Simulation summary

crystal, space group, system, theory, result
BiNbSe4, "P6_3/mmc, No. 194", -, r²SCAN+rVV10, mass per unit volume 6.73 g cm⁻³; E_compound − E_competing phases 220 meV atom⁻¹; cohesive energy per atom 3.84 eV per atom; electronic density of states at the Fermi level N(E_F) 0.46 per eV per atom
Sr2Fe3PoO6, "Fmm2, No. 42", -, r2SCAN, mass per unit volume 4.57 g cm⁻³; E_compound − E_competing phases 43 meV atom⁻¹; cohesive energy per atom 5.06 eV per atom
MnRu2Se5, "P2_1, No. 4", -, r2SCAN, mass per unit volume 6.99 g cm⁻³; E_compound − E_competing phases 43 meV atom⁻¹; cohesive energy per atom 4.14 eV per atom
BaW2O7, "P2_1/c, No. 14", -, r2SCAN, mass per unit volume 7.56 g cm⁻³; E_compound − E_competing phases 15 meV atom⁻¹; cohesive energy per atom 6.42 eV per atom
Sc3Ge2, "P6_3mc, No. 186", -, r2SCAN, mass per unit volume 4.64 g cm⁻³; E_compound − E_competing phases 35 meV atom⁻¹; cohesive energy per atom 4.86 eV per atom; electronic density of states at the Fermi level N(E_F) 0.58 per eV per atom
NaFe4N4, "P-3m1, No. 164", -, r2SCAN, mass per unit volume 4.91 g cm⁻³; E_compound − E_competing phases 22 meV atom⁻¹; cohesive energy per atom 4.47 eV per atom; electronic density of states at the Fermi level N(E_F) 0.12 per eV per atom
Ca2CuZn2N3, "C2/m, No. 12", non-spin-polarized, r2SCAN, mass per unit volume 4.14 g cm⁻³; cohesive energy per atom 3.66 eV per atom
SnIrTeSe6, "P2/m, No. 10", -, r²SCAN+rVV10, mass per unit volume 6.90 g cm⁻³; E_compound − E_competing phases 40 meV atom⁻¹; cohesive energy per atom 3.57 eV per atom; electronic density of states at the Fermi level N(E_F) 0.41 per eV per atom
Zr7N, "P2_1/m, No. 11", non-spin-polarized, r2SCAN, mass per unit volume 6.53 g cm⁻³; cohesive energy per atom 6.09 eV per atom; electronic density of states at the Fermi level N(E_F) 0.675 per eV per atom
BiInSe2, "C2/m, No. 12", -, r²SCAN+rVV10, mass per unit volume 6.63 g cm⁻³; E_compound − E_competing phases 42 meV atom⁻¹; cohesive energy per atom 3.13 eV per atom; electronic density of states at the Fermi level N(E_F) 0.02 per eV per atom
Cu2HfO4, R-3m, -, r2SCAN, mass per unit volume 6.91 g cm⁻³; E_compound − E_competing phases 321 meV atom⁻¹; cohesive energy per atom 5.39 eV per atom; electronic density of states at the Fermi level N(E_F) 0.63 per eV per atom
ThHf2Fe9, R3m, -, r2SCAN, mass per unit volume 10.23 g cm⁻³; E_compound − E_competing phases 71 meV atom⁻¹; cohesive energy per atom 5.11 eV per atom; electronic density of states at the Fermi level N(E_F) 0.65 per eV per atom
SO2F2 (sulphuryl fluoride), "Fmm2, No. 42", -, r²SCAN+rVV10, mass per unit volume 2.48 g cm⁻³; E_compound − E_competing phases -81 meV atom⁻¹; cohesive energy per atom 3.78 eV per atom
KNi5Cu3, P63/mmc, -, r2SCAN, mass per unit volume 6.43 g cm⁻³; E_compound − E_competing phases 358 meV atom⁻¹; cohesive energy per atom 3.62 eV per atom; electronic density of states at the Fermi level N(E_F) 1.07 per eV per atom
CoZn2Si, "P1, No. 1", -, r2SCAN, mass per unit volume 7.31 g cm⁻³; E_compound − E_competing phases 49 meV atom⁻¹; cohesive energy per atom 3.27 eV per atom; electronic density of states at the Fermi level N(E_F) 0.22 per eV per atom
RhVS3, "Pna2_1, No. 33", -, r²SCAN+rVV10, mass per unit volume 5.14 g cm⁻³; E_compound − E_competing phases 69 meV atom⁻¹; cohesive energy per atom 4.88 eV per atom